Computed values

We ran r2SCAN on CaCr₂Al₂₀ (space group Fd3̄m) and found that its n(Cr 3d) per atom summed over filled states is 5.6, its centre of gravity of the occupied Cr 3d states with respect to the Fermi energy is -2.21 eV, its n(Al 3p) per atom summed over filled states is 2.1 and its centre of gravity of the occupied Al 3p states with respect to the Fermi energy is -4.32 eV.
We ran r2SCAN on SrHfRh₂ (space group P4/mmm) and found that its orbital-resolved DOS at E_F for Sr 4d (eV⁻¹ per Sr atom) is 0.28, its orbital-resolved DOS at E_F for Hf 5d (eV⁻¹ per Hf atom) is 0.32 and its orbital-resolved DOS at E_F for Rh 4d (eV⁻¹ per Rh atom) is 0.23.
We ran r2SCAN+rVV10 on Ge₂OF₄ (space group Cc) and found that its heat of formation is -2.19 eV atom⁻¹.
When Cs₃Np₂Br₉ (space group R3̄c) is calculated with r2SCAN+U, the barycentre of the filled part of the Br 4p band referenced to the valence band edge E_v is -2.30 eV.